First-principles data

Compound & Space group & System & Theory & Remark & Result & experimental value \\
\hline
Cs$_2$BaHfS$_4$ & P$\bar{3}$m1, #164 & - & PBE & - & N(E) within ~0.4 eV of E$_F$ 0.769 states/eV per atom & - \\
gray selenium (Se) & - & substitutional Sb (SbSe), 1-in-27 doping, with +1.6% equibiaxial strain parallel to (0001) & PBEsol & doubtful & total magnetic moment per cell 0.147 Bohr magnetons; highest spin moment of any atom 0.022 Bohr magnetons & - \\
6H-ZnS & - & Al atom occupying a Zn lattice site (AlZn) (site 2 of 3), sublattice concentration 1/18 & PBEsol & - & lattice constant a 3.808 Å; average nearest-neighbor distance at the 4-coordinate dopant site 2.290 Å; relative change in volume per atom 1.303 % & - \\
HfTiSi$_2$O$_8$ & Cmmm, #65 & neutral F interstitial ($\mathrm{F_{i}}$), supercell size: 24 atoms & PBE & - & largest host-atom relaxation distance 1.280 Å & - \\
SnSiO4 & Cmmm & (010) surface, 6.4 Å film & HSE06@PBE & - & calculated E$_g$^dir 3.400 eV & - \\
BaSrTi$_2$O$_6$ & Fm$\bar{3}$m, #225 & - & PBE & - & orientationally averaged electronic relative permittivity ε$_r$,∞ 6.561; directionally averaged long-wavelength refractive index 2.562; birefringence Δn (n$_e$ − n$_o$) 0.000 & Ba0.5Sr0.5TiO3 (alloy, Pm-3m): electronic permittivity = 5.48 (298 K, square of refractive index, film deposited at 50% OMR, refractive index squared), refractive index = 2.37 (film, at 600 nm, 298 K) \\
HfTi3N4 & C2/m & (010) surface, 4.6 Å film & r2SCAN & - & N(E) within ~0.2 eV of E$_F$ 0.568 states/eV per atom & - \\
CaSb$_2$ & - & film with its surfaces parallel to the (010) planes, around 9 angstroms thick, outermost calcium swapped out for cadmium & HSE06+D3(BJ) & - & calculated energy gap 0.00 eV & - \\